Simulation summary

Q: What does r²SCAN give for rhodium oxyhydroxide [Fdd2]?
A: The computed smallest direct gap is 1.68 eV.

Task: estimate the GGA-PBE result for tungsten monoboride [P213].
Answer: G 120 GPa and elastic modulus (E) 317 GPa
In experiments on WB (β, orthorhombic Bf CrB-type, Cmcm), the Young's modulus is 608 GPa.

Q: What does r²SCAN give for GdCuSi [P63/mmc]?
A: The formation enthalpy is -0.68 eV atom⁻¹.

Task: estimate the r²SCAN result for CeMnRu2Si2 [Cmmm].
Answer: largest atomic magnetic moment 3.17 μB, μ_0M 0.30 T and spin polarization ratio at the Fermi energy (absolute value) 23 %

Task: estimate the r²SCAN result for Al(OH)F2 [C2/m].
Answer: formation enthalpy -2.92 eV atom⁻¹

Q: What does r²SCAN give for Li2Hf3Os2In2 [I4/mmm]?
A: The bulk elastic modulus is 78 GPa.

Task: estimate the r2SCAN+rVV10 result for TlLuHgTe3 [Cmcm].
Answer: net spin moment 0.00 μB per atom

Task: estimate the r²SCAN result for MnRh3N [Pm-3m].
Answer: net spin moment 1.20 μB per atom